rev-vdW-DF2//r2SCAN+rVV10 predicts that the reaction Hf(HCOO)3* + F* → Hf vacancy + HfF(HCOO)3(g) at a top Hf atom (originally bonded to 5 F and 1 O) on a-HfO2 surface, F surface density 6.7 nm⁻² (cell area 1.19 nm²) (remark: not checked against measurements; a state may be metastable; one patch of a glass that a learned potential made; the surface is metastable, as it has a lower form) has an energy cost of releasing the etch product from the surface into the gas phase of 4.47 eV.
a mean-field microkinetic model on optB88-vdW//rev-vdW-DF2 (worse than guessing on published processes) gives AB-type Rh-on-Rh(111) thermal ALD (A = Rh(acac)3, B = H2O) (doses: 10 Pa for 2 s then 100 Pa for 10 s, with 5 s purges, acac: acetylacetonate) (remark: this model missed its lab check; the model has no sink for the precursor's carbon, so any that stays limits growth; no sign that the precursor is stable) a highest temperature of the ALD window, scanned from 50 to 400 °C of 400 °C.
PBE0-D3(BJ)//ωB97X-D3(BJ) predicts that the gas-phase dipolar dissociation e⁻ + TiS → Ti⁺ + S⁻ + e⁻ (remark: not checked against measurements) has a thermochemical threshold at 0 K of 9.25 eV.
rev-vdW-DF2 predicts that N(CH3)3 adsorbed on Ru(0001) (A = 1.02 nm²) (remark: at best metastable in rev-vdW-DF2) has an eΦ at an adsorbate coverage of 3.9 per nm² of 2.73 eV and a Δq_Bader per adsorbate (mean, negative for electron gain) at 3.9 nm⁻² of -0.01 e.
PBEsol (partly with r2SCAN force constants) + T-matrix and Boltzmann transport predicts that Mn on C's site in 3C-SiC (space group F-43m) (charge +2, 3 unpaired electrons, Mn relaxed off the site, like an interstitial beside a vacancy, no free-carrier scattering, 1e20 defects/cm³) (remark: the same calculation in r2SCAN missed its lab check on dopants that give free carriers; leaves out scattering by the defect's spin or reorientation; may not be converged in the phonon mesh; from a small supercell, whose images affect the defect strongly) has a lattice thermal conductivity at 300 K with defect scattering from the mass difference only of 261 W/mK.
r2SCAN + Boltzmann transport gives D022 Al3Hf(112) with one adsorbed N atom per cell (in-plane cell area 116 Å²) (remark: this method missed its lab check on pure metals) a 1 - p (0 for a specular surface) of 0.900, a thickness-normalized surface resistivity contribution, Δρ·t per surface, thick film, current-direction average of 23.85 μΩ cm nm, a (ρ_film − ρ0)·t/2 for a thick film with two identical surfaces, j ∥ [11-1] of 30.17 μΩ cm nm, a (ρ_film − ρ0)·t/2 for a thick film with two identical surfaces, j ∥ [1-10] of 17.57 μΩ cm nm, a per-defect diffuse scattering cross section of 22.7 Å² and a defect contribution to resistivity times film thickness, relative to the clean surface and normalized to 1 defect/nm² of 6.01 μΩ cm nm.
DD-PBE0 gives the chlorine-on-oxygen substitutional defect in amorphous indium-gallium-zinc oxide (In:Ga:Zn molar ratio of 1:3:6) (at an O site originally bonded to In at 2.12 Å, Zn at 2.15 Å, In at 2.29 Å, In at 2.41 Å, Fermi level at the conduction band minimum, against ½Cl2 and ½O2) (remark: a learned potential made the glass; not checked against measurements; one site in one model; includes a lasting rearrangement of the glass) a formation energy of the defect in the +1 charge state of 1.12 eV.
RPBE//r2SCAN+rVV10 predicts that the reaction H(g) + Br* → HBr(g) (abstraction by a radical) at a surface Si atom on Br-terminated Si(111) (surface supercell of 1.15 nm²) (remark: r2SCAN+rVV10 missed its lab check on barriers) has an effective energy barrier including the desorption step (largest climb from any state to any later state) of 0.00 eV.